Calculated properties

According to DFT-r2SCAN, CuPtSbSe₃ (P2₁2₁2₁) has an electron effective mass m* of 0.41 m_0.